Simulation summary

| Crystal | Symmetry | Case | Theory | Remark | Isotropic part of the ²⁹Si hyperfine tensor [MHz] | ²⁹Si dipolar hyperfine coupling T (A∥ = a_iso + 2T) [MHz] |
|---|---|---|---|---|---|---|
| diamond cubic Si | Fd-3m | Zn on Si's site next to Zn on Si's site, charge +1, spin 1/2, about C2h symmetry, nucleus: Si with 4 Si at 2.35 to 2.36 Å, 5.9 Å from the atom with the most spin, mean of 4 alike | DD-PBE0 on HSE06 geometries | probably depends on the cell's size; sensitive to the k-mesh; rough, as it's sensitive to the k-mesh; the isotropic part lacks core polarization | -0.93 | -1.19 |
| 4H-SiC | P63mc | interstitial Ta, 4H polytype, charge 0, spin 1/2, about C3v symmetry, nucleus: Si with 4 C at 1.87 to 1.89 Å, 3.68 Å from the atom with the most spin, mean of 3 alike | HSE06 hybrid DFT | the isotropic part lacks core polarization | -8.82 | -0.91 |
| α-quartz O₂Si | P3₂21, trigonal | pair made of the H interstitial and an O interstitial (Hᵢ–Oᵢ), charge 0, spin 1/2, about C1 symmetry, nucleus: Si with 4 O at 1.60 to 1.64 Å, 2.68 Å from the atom with the most spin | DD-PBE0 on HSE06 geometries | the isotropic part lacks core polarization | 6.77 | -0.64 |
| beta-N₄Si₃ | - | Au interstitial (Auᵢ), charge 0, spin 1/2, about C3h symmetry, nucleus: Si with 4 N at 1.73 to 1.74 Å, 3.96 Å from the atom with the most spin, mean of 6 alike | r2SCAN on HSE06 geometries | the isotropic part lacks core polarization | 0.34 | -0.26 |
| Si2N2O | Cmc21 | C on N's site, charge 0, spin 1/2, about C1 symmetry, nucleus: Si with 1 O at 1.62 Å, 2 N at 1.72 to 1.73 Å and 1 C at 1.81 Å, 1.81 Å from the atom with the most spin | r2SCAN on HSE06 geometries | the isotropic part lacks core polarization | 35.4 | -1.23 |